Calculated properties

crystal, case, theory, remark, "min. d(O–Ti), adsorbate O to surface Ti [Å]", "min. d(Al–O), adsorbate Al to surface O [Å]", "largest Al-O bond length change, adsorbed minus free molecule [Å]", "largest C-O bond length change, adsorbed minus free molecule [Å]", "largest Al-C bond length change, adsorbed minus free molecule [Å]"
"AlMe2(OiPr) adsorbed on TiN(111), with a full layer of O in the places of the next N", "coverage 1.08 per nm², intact", r2SCAN+rVV10, an idealized termination; a bond of the surface opens, 1.95, 1.87, 0.251, 0.042, 0.011